Calculated properties

We ran r2SCAN on r2SCAN+rVV10 geometries on a surface Hf atom (bonded to 6 O, and to N of the adsorbate; 1.6 Å below the adsorbate-free surface's top heavy atom) beside intact adsorbed (3-aminopropyl)triethoxysilane on hydroxylated monoclinic HfO2 (-111) facet with 2.3 terminal OH and 2.3 μ-OH groups per nm² (areal coverage of 0.76 per square nanometer) (remark: partly dissociated, with a bond stretched by over 18%; a bond of the surface opens) and found that its Bader effective charge of hafnium in the ground state is 2.66 e and its Bader charge on Hf in the core-hole state, including the charge of the hole is 2.79 e.